First-principles data

| Formula | Space group | System | Functional | Remark | Result |
|---|---|---|---|---|---|
| N vacancy with added S near the interface of SiO2 on the polar faces of GaN | - | interface 1 (SiO2 on Ga-polar GaN(0001)), 1.3 Å into the GaN | hybrid DFT (HSE06) | one site in one model | integrated spin density in charge state 0 1 μ_B; distance from the S atom to its nearest bonded neighbor, Ga, in the 0 charge state 2.265 Å; IAO charge of the S atom, charge state 0 -0.14 e; maximum on-site spin moment from Hirshfeld partitioning, on Ga, charge state 0 0.55 μ_B |
| hydroxylated wurtzite ZnO(0001), with 5.6 bridging OH per nm² | - | ordered monolayer of the silanetriol C10H7F17O3Si (O-H* + R-Si(OH)3 → O-Si(OH)2R* + H2O, R = 1H,1H,2H,2H-perfluorodecyl) | optB88-vdW on rev-vdW-DF2 geometries | this kind of calculation missed its lab check; the polar slab has an unscreened field; the silanes aren't cross-linked; at one density or more, protons moved, so the layer isn't quite the equation's product; at one density or more, includes a rearrangement of the surface | molecular areal density of lowest energy per molecule (candidates 2.22, 2.77 and 3.7) 2.77 molecules/nm² |
| aqueous Zr-O scission with H2O2 as the etching species (no O-O cleavage, ZrF3-OZr(OH)3 cluster for ZrO2) | - | extra explicit waters: 3, etchant: 1 M, path: new group binds to the metal first | r2SCAN-D4/SMD//B3LYP-D4 | this method missed its lab check; includes the metal's uptake of water; the metal may hold too few waters; forms with a further bridge, which can be much lower, were left out | ΔG‡ of TS4 (Zr–O bond scission) measured from the separated reactants at 25 °C -77.8 kJ/mol |
| alpha-quartz silica | P3221 | complex formed by Zr at the Si position and Hf at the Si position, energetically preferred configuration in each charge state | hybrid DFT (HSE06) | the pair may not be bound; not checked against measurements | P_min (q = 0), lowest principal value of the elastic dipole tensor Pij (P > 0 for expansion) 5.1 eV; intermediate eigenvalue of the elastic dipole tensor in charge state 0 (positive for lattice expansion) 5.4 eV; elastic dipole tensor, max. principal value (q = 0, > 0 for expansion) 14.9 eV |
| AlN(10-10) (clean surface) | - | Hf atom (bonded to 3 N and H, and to 2 N of the surface) of adsorbed HfCp(NMe2)3 (with a ligand detached from its metal), surface coverage 0.59 nm⁻² | HSE06 ΔSCF on r2SCAN+rVV10 geometries | not checked against measurements; partly dissociated, with a bond stretched by over 18%; at best metastable, as a reacted form is lower; less sure for a transition metal in a compound | hafnium 4f7/2 binding energy minus that of hafnium bonded to 3 nitrogen and 5 carbon atoms in gaseous HfCp(NMe2)3 1.11 eV |
| isolated slab with 6 metal-atom layers built from bulk P42/nmc HfO2 in the (110) orientation | - | top and bottom surfaces each with 2 NH3 added per 26 Å², Miller indices of the 3.6 × 3.6 × 5.2 Å cell | one-shot HSE06 on r2SCAN+rVV10 orbitals and geometries | this method missed its lab check; it may have no barrier to the lower form; sensitive to the arrangement of H; only metastable; the k-mesh can miss a band edge | ionization energy (IE) from the bulk VBM to the mean vacuum level of the two faces 6.25 eV |
| shorted MIM capacitor with a wurtzite Al0.67Sc0.33N(0001) dielectric and Pd(001) electrodes | - | 8 cation planes, ordered zigzag-chain alloy, strained fcc Pd (film lattice), sharp single-domain model, interface the polarization arrow points at | r2SCAN+rVV10 | not checked against measurements; the electrode is strained by up to 6.7%; an electrode reconstructed | 2D density of N(film)···Pd(electrode) close contacts 2.4 per nm²; length of the shortest contact between nitrogen in the film and palladium in the electrode 2.39 Å; mean contact distance d(N_film–Pd_electrode) 2.44 Å; 2D density of Al(film)···Pd(electrode) close contacts 18.1 per nm²; length of the shortest contact between aluminum in the film and palladium in the electrode 2.48 Å; mean contact distance d(Al_film–Pd_electrode) 2.69 Å |
| amorphous InGaZnO4 (cooled at 270 K/ps) | - | O atom (bonded to 1 In, 1 Ga and 1 Zn; 1.62 Å from the defect) at interstitial H (charge -1; as a hydroxyl; nearest metals In at 2.4 Å, In at 2.6 Å, Zn at 2.6 Å, Zn at 2.8 Å and Ga at 2.9 Å) | LAK on r2SCAN geometries | such values missed their lab check; a learned potential made the glass; it may ionize in a larger cell; metals trap two of the electrons, and in HSE06 such forms are almost never as stable as charge +1; includes a lasting rearrangement of the glass | C_Q (e²qQ/h) of ¹⁷O 2.06 MHz |
| alpha-Al2O3 | R-3c | Hf on Al's site next to Mg on Al's site, charge -1, spin 1/2, about C3 symmetry, nucleus: Hf with 6 O at 2.05 to 2.14 Å, part of the defect and with the most spin | PBEsol on HSE06 geometries | hardly checked against measurements for such a metal; the orbital term is left out, and may be large; the isotropic part lacks core polarization | isotropic hyperfine coupling constant of ¹⁷⁷Hf 117 MHz; ¹⁷⁷Hf dipolar HFC A_dip (A∥ = A_iso + 2A_dip) 16.2 MHz |
| non-crystalline In–Ga–Zn oxide with [In]:[Ga]:[Zn] = 1:2:1 | - | O atom (of a hydroxyl; neighbours Ga at 1.89 Å (which has 5 O), Zn at 2.00 Å (4 O); H at 0.976 Å; 0.98 Å from the defect) at interstitial H (charge +1; as a hydroxyl; nearest metals Ga at 2.4 Å, Zn at 2.6 Å, Ga at 2.7 Å, Ga at 3.3 Å and In at 3.4 Å) | r2SCAN with half a core hole | such values missed their lab check; a learned potential made the glass | shift in the O K-edge absorption threshold with respect to the same atom without the defect 3.00 eV; change in oxygen K-edge X-ray absorption centroid energy from that of the same atom without the defect 1.57 eV |
| adsorbate-free W(110) surface | - | ordered monolayer of the carboxylic acid C7HF5O2 (R-COOH → RCOO* + ½ H2, R = pentafluorophenyl), 3.54 molecules/nm², 2 per cell | r2SCAN+rVV10 on rev-vdW-DF2 geometries | not checked against measurements | substrate work function before coating 5.03 eV |
| the gas-phase dissociative ionization e⁻ + SiMe2Ph → SiMe2⁺ + Ph + 2 e⁻ | - | - | CCSD(T)//ωB97X-D3(BJ) | not checked against measurements | Eth (thermochemical, 0 K) 11.04 eV |